Calculated properties

the first TS of the aqueous In(OH)₂(H₂O)-NHIn(OH)₂(H₂O) + HCl reaction (In-N bond breaking, cluster model of InN) (3 further explicit waters, etchant at 1 mol/L, its parts already together, a path on which the metal first binds the new group; at this point: In-Cl forms) was studied in B3LYP-D4/C-PCM, where its In–N distance to the leaving group equals 2.166 angstrom, its magnitude of the imaginary wavenumber equals 62 1/cm, its forming In–Cl bond distance equals 3.187 angstrom and its attack angle relative to the bond to the leaving group equals 74 degrees.